r²SCAN+D3(BJ) gives the platinum sulfide Pt<sub>2</sub>S<sub>3</sub> (space group C2/m) a N(E) within ~0.4 eV of E<sub>F</sub> of 0.223 states/eV per atom.
LDA predicts that a neutral Sn-on-Ge antisite defect (Sn<sub>Ge</sub>) (next to 3 Ge and 1 Sn) in ordered Sn<sub>0.4</sub>Ge<sub>0.6</sub> (space group I4<sub>1</sub>) (30-atom supercell) has a N(E) within ~0.4 eV of E<sub>F</sub> of 0.059 states/eV per atom.
HSE06+D3(BJ) predicts that a sheet of Ta2Te3 (space group C2/m) (1 layer) has an electron work function of 4.8 eV.
PET-OMat-S (machine-learned potential) gives neutral interstitial N (N<sub>i</sub>) in scandium nickel boride Sc<sub>3</sub>Ni<sub>7</sub>B<sub>2</sub> (space group C2/m) (36-atom supercell, elemental reference states) a formation energy E<sub>f</sub> of -0.1 eV.
r2SCAN predicts that a (110)-oriented surface of Ti<sub>2</sub>TaRh<sub>3</sub> intermetallic (space group P4/mmm) (slab thickness = 6.2 Å) has a surface energy per unit area of 2.2 J/m2.
PBEsol gives a neutral Mo-on-Ti antisite in TiTaMo2 (space group P4mm) (32-atom cell) a N(E) within ~0.4 eV of E<sub>F</sub> of 0.923 states/eV per atom.
rev-vdW-DF2 predicts that Ge<sub>6</sub>AsNO<sub>8</sub>F<sub>6</sub> (space group R3) has a m<sub>e</sub>* of 2.44 m₀.
HSE06 gives a Te substitutional on Sb (Te<sub>Sb</sub>) in radium calcium antimonide RaCa<sub>2</sub>Sb<sub>2</sub> (space group P-3m1) (substituted fraction x = 1/12) (remark: doubtful) a net magnetic moment of the simulation cell (spin only) of 0.500 Bohr magnetons and a highest spin magnetic moment among all atomic sites of 0.010 Bohr magnetons.